Simulation summary

r2SCAN+rVV10 gives the (001) surface of TaRhTe4 (Pmn21) a surface formation energy of 0.20 J/m^2.